DFT results

Task: estimate the PET-OMAD-S+D3(BJ) (machine-learned potential) result for MgZn3S2Te2 [R3m].
Answer: shear modulus (Hill average) 18.16 GPa, Young's modulus (Hill average) 49.31 GPa, elastic constant C11 89.80 GPa, elastic constant C12 40.67 GPa, elastic constant C13 36.48 GPa and elastic constant C33 115.5 GPa

Task: estimate the PBEsol result for Sr4P2ClBr [P2/m].
Answer: shear modulus (Hill average) 20.49 GPa, Young's modulus (Hill average) 51.03 GPa, Poisson's ratio (Hill average) 0.245, longitudinal speed of sound in a polycrystal 4.067 km/s and transverse speed of sound in a polycrystal 2.363 km/s

Q: What does HSE03 give for Sc3FeRh2 [P4/mmm] (remark: doubtful)?
A: The shear modulus (Hill average) is 26.36 GPa, the Young's modulus (Hill average) is 73.37 GPa, the elastic constant C11 is 141.9 GPa, the elastic constant C12 is 127.6 GPa, the elastic constant C13 is 75.00 GPa and the elastic constant C33 is 176.0 GPa.

Q: What does PBEsol give for RbAuSeS2 [No. 15]?
A: The shear modulus (Hill average) is 7.58 GPa, the Young's modulus (Hill average) is 19.55 GPa, the Poisson's ratio (Hill average) is 0.289, the longitudinal speed of sound in a polycrystal is 2.205 km/s and the transverse speed of sound in a polycrystal is 1.202 km/s.

Task: estimate the SevenNet-l3i5 (machine-learned potential) result for Li2PbF6 [P-31m].
Answer: shear modulus (Hill average) 27.75 GPa, Young's modulus (Hill average) 69.97 GPa, elastic constant C11 78.74 GPa, elastic constant C12 28.03 GPa, elastic constant C13 34.05 GPa and elastic constant C33 90.97 GPa

Task: estimate the PET-OMat-S (machine-learned potential) result for Sc2Co3Ir3B4 [Cmmm].
Answer: shear modulus (Hill average) 109.0 GPa, Young's modulus (Hill average) 283.5 GPa, highest zone-centre vibration of the computed cell 808.4 cm⁻¹, Poisson's ratio (Hill average) 0.301, longitudinal speed of sound in a polycrystal 6.071 km/s and transverse speed of sound in a polycrystal 3.239 km/s

Q: What does MACE-MPA-0 (machine-learned potential) give for Sr2PdPtBi2 [No. 7]?
A: The shear modulus (Hill average) is 13.39 GPa, the Young's modulus (Hill average) is 36.55 GPa, the Poisson's ratio (Hill average) is 0.365, the longitudinal speed of sound in a polycrystal is 2.727 km/s, the transverse speed of sound in a polycrystal is 1.258 km/s and the elastic Debye temperature is 136.9 K.

Q: What does PBEsol give for Hg6MgS2Se5 [R3m]?
A: The shear modulus (Hill average) is 14.46 GPa, the Young's modulus (Hill average) is 39.75 GPa, the elastic constant C11 is 78.09 GPa, the elastic constant C12 is 43.20 GPa, the elastic constant C13 is 37.53 GPa and the elastic constant C33 is 81.50 GPa.

Q: What does PBEsol give for In4Bi3P [No. 215]?
A: The shear modulus (Hill average) is 15.21 GPa, the Young's modulus (Hill average) is 40.60 GPa, the highest zone-centre vibration of the computed cell is 261.7 cm⁻¹, the energy of mixing from InP and InBi in the F-43m structure is 49.70 meV/atom, the Poisson's ratio (Hill average) is 0.334 and the longitudinal speed of sound in a polycrystal is 3.011 km/s.

Task: estimate the HISS result for BaCaSi4 [No. 20].
Answer: shear modulus (Hill average) 37.25 GPa, Young's modulus (Hill average) 93.98 GPa, highest zone-centre vibration of the computed cell 444.8 cm⁻¹, energy of mixing from BaSi2 and CaSi2 in the P4332 structure 7.102 meV/atom, Poisson's ratio (Hill average) 0.261 and longitudinal speed of sound in a polycrystal 5.776 km/s

Task: estimate the r²SCAN result for CaSeO4 [I41/a].
Answer: shear modulus (Hill average) 44.62 GPa, Young's modulus (Hill average) 114.7 GPa, elastic constant C11 162.0 GPa, elastic constant C12 69.85 GPa, elastic constant C13 54.86 GPa and elastic constant C33 127.5 GPa

Task: estimate the rVV10 result for HgAlSF [P3m1].
Answer: shear modulus (Hill average) 10.35 GPa, Young's modulus (Hill average) 26.81 GPa, elastic constant C11 64.00 GPa, elastic constant C12 19.66 GPa and elastic constant C13 7.23 GPa

Task: estimate the PBEsol result for AlGa4P4Sb [No. 160].
Answer: shear modulus (Hill average) 41.82 GPa, Young's modulus (Hill average) 105.7 GPa, elastic constant C11 134.3 GPa, elastic constant C12 46.20 GPa, elastic constant C13 38.84 GPa and elastic constant C33 154.9 GPa

Q: What does PBEsol give for Sn2Ge3Si3 [Amm2]?
A: The shear modulus (Hill average) is 42.16 GPa, the Young's modulus (Hill average) is 104.4 GPa, the Poisson's ratio (Hill average) is 0.238, the Vickers hardness (empirical estimate) is 6.366 GPa, the longitudinal speed of sound in a polycrystal is 5.169 km/s and the transverse speed of sound in a polycrystal is 3.031 km/s.

Task: estimate the MACE-MPA-0 (machine-learned potential) result for CdMn2ZrO6 [No. 146].
Answer: shear modulus (Hill average) 49.01 GPa, Young's modulus (Hill average) 132.0 GPa, elastic constant C11 245.7 GPa, elastic constant C12 125.5 GPa, elastic constant C13 91.33 GPa and elastic constant C33 198.0 GPa

Q: What does PBEsol+SOC give for CaAsH [No. 11]?
A: The shear modulus (Hill average) is 25.36 GPa, the Young's modulus (Hill average) is 63.30 GPa, the Poisson's ratio (Hill average) is 0.248, the longitudinal speed of sound in a polycrystal is 4.638 km/s, the transverse speed of sound in a polycrystal is 2.685 km/s and the elastic Debye temperature is 337.0 K.

Task: estimate the PBEsol result for HgMg3S2Se2 [No. 25].
Answer: shear modulus (Hill average) 15.70 GPa, Young's modulus (Hill average) 42.85 GPa, Poisson's ratio (Hill average) 0.365, longitudinal speed of sound in a polycrystal 4.228 km/s and transverse speed of sound in a polycrystal 1.951 km/s

Q: What does PET-MAD-S 1.6 (machine-learned potential) give for HfZrAl4 [No. 216]?
A: The shear modulus (Hill average) is 97.87 GPa, the Young's modulus (Hill average) is 229.3 GPa, the elastic constant C11 is 257.8 GPa, the elastic constant C12 is 45.71 GPa, the elastic constant C44 is 92.75 GPa and the Poisson's ratio (Hill average) is 0.172.

Q: What does MACE-MPA-0 (machine-learned potential) give for TaNiSi [No. 189]?
A: The shear modulus (Hill average) is 102.9 GPa, the Young's modulus (Hill average) is 265.3 GPa, the elastic constant C11 is 312.1 GPa, the elastic constant C12 is 138.9 GPa, the elastic constant C13 is 172.5 GPa and the elastic constant C33 is 293.3 GPa.

Q: What does PBEsol give for ZrGeO4 [No. 12]?
A: The shear modulus (Hill average) is 28.87 GPa, the Young's modulus (Hill average) is 81.10 GPa, the Poisson's ratio (Hill average) is 0.404, the longitudinal speed of sound in a polycrystal is 6.076 km/s and the transverse speed of sound in a polycrystal is 2.435 km/s.

Q: What does MACE-MPA-0 (machine-learned potential) give for GaAlBSbP2 [C2]?
A: The shear modulus (Hill average) is 31.17 GPa, the Young's modulus (Hill average) is 82.12 GPa, the highest zone-centre vibration of the computed cell is 469.3 cm⁻¹, the energy of mixing from GaAlBP3 and GaAlBSb3 in the Imm2 structure is 59.03 meV/atom, the Poisson's ratio (Hill average) is 0.317 and the Vickers hardness (empirical estimate) is 4.707 GPa.

Task: estimate the PBEsol result for La2C2N4IBr [No. 6].
Answer: shear modulus (Hill average) 36.50 GPa, Young's modulus (Hill average) 94.34 GPa, highest zone-centre vibration of the computed cell 2013 cm⁻¹, energy of mixing from LaCN2Br and LaCN2I in the P21/m structure 5.945 meV/atom, Poisson's ratio (Hill average) 0.292 and longitudinal speed of sound in a polycrystal 4.781 km/s

Task: estimate the PBEsol result for CuHg2InTe4 [No. 121].
Answer: shear modulus (Hill average) 17.03 GPa, Young's modulus (Hill average) 45.50 GPa, elastic constant C11 59.42 GPa, elastic constant C12 39.58 GPa, elastic constant C13 39.28 GPa and elastic constant C33 60.22 GPa

Q: What does PET-OMAD-S+D3(BJ) (machine-learned potential) give for Cs2SrZn2S4 [No. 12]?
A: The shear modulus (Hill average) is 21.55 GPa, the Young's modulus (Hill average) is 53.53 GPa, the highest zone-centre vibration of the computed cell is 326.1 cm⁻¹, the Poisson's ratio (Hill average) is 0.242, the longitudinal speed of sound in a polycrystal is 3.776 km/s and the transverse speed of sound in a polycrystal is 2.202 km/s.

Task: estimate the PET-OMat-S (machine-learned potential) result for CuNbAl2 [P4/mmm].
Answer: shear modulus (Hill average) 84.05 GPa, Young's modulus (Hill average) 208.5 GPa, elastic constant C11 232.1 GPa, elastic constant C12 89.84 GPa, elastic constant C13 84.54 GPa and elastic constant C33 222.6 GPa

Task: estimate the SevenNet-l3i5 (machine-learned potential) result for V2W2CN [I-4m2].
Answer: shear modulus (Hill average) 71.66 GPa, Young's modulus (Hill average) 197.3 GPa, elastic constant C11 524.4 GPa, elastic constant C12 213.0 GPa, elastic constant C13 213.8 GPa and elastic constant C33 254.4 GPa

Task: estimate the MACE-MPA-0 (machine-learned potential) result for Ga2AlIn2Sb5 [No. 160].
Answer: shear modulus (Hill average) 21.54 GPa, Young's modulus (Hill average) 55.83 GPa, elastic constant C11 79.43 GPa, elastic constant C12 30.10 GPa, elastic constant C13 25.61 GPa and elastic constant C33 88.33 GPa

Q: What does PET-OMat-S (machine-learned potential) give for CuCd2Zn3O6 [R3]?
A: The shear modulus (Hill average) is 23.63 GPa, the Young's modulus (Hill average) is 65.98 GPa, the elastic constant C11 is 137.2 GPa, the elastic constant C12 is 88.93 GPa, the elastic constant C13 is 83.23 GPa and the elastic constant C33 is 171.9 GPa.

Task: estimate the PET-MAD-S 1.6 (machine-learned potential) result for MoNb4N5 [No. 187].
Answer: shear modulus (Hill average) 175.2 GPa, Young's modulus (Hill average) 427.7 GPa, elastic constant C11 468.1 GPa, elastic constant C12 151.2 GPa, elastic constant C13 112.1 GPa and elastic constant C33 614.7 GPa

Task: estimate the MACE-MPA-0 (machine-learned potential) result for NbV2C2 [No. 166].
Answer: shear modulus (Hill average) 112.5 GPa, Young's modulus (Hill average) 290.2 GPa, elastic constant C11 420.2 GPa, elastic constant C12 110.4 GPa, elastic constant C13 151.4 GPa and elastic constant C33 401.3 GPa

Task: estimate the MACE-MPA-0 (machine-learned potential) result for Mg2HgZnTe4 [No. 121].
Answer: shear modulus (Hill average) 14.44 GPa, Young's modulus (Hill average) 38.33 GPa, elastic constant C11 48.97 GPa, elastic constant C12 30.60 GPa, elastic constant C13 31.12 GPa and elastic constant C33 48.56 GPa

Q: What does rigid-ion Morse (force field) give for Ca2ZrO4 [No. 55]?
A: The shear modulus (Hill average) is 65.20 GPa, the Young's modulus (Hill average) is 168.3 GPa, the Poisson's ratio (Hill average) is 0.290, the longitudinal speed of sound in a polycrystal is 7.313 km/s, the transverse speed of sound in a polycrystal is 3.974 km/s and the elastic Debye temperature is 554.0 K.